With DFT-r2SCAN, we obtain for MgPa4O10 (I4/m) a ΔEf of -3.75 eV per atom.
Calculations on tetragonal Ti3Mo2Co intermetallic (No. 123) with DFT-r2SCAN yield a ΔEf of -0.14 eV per atom.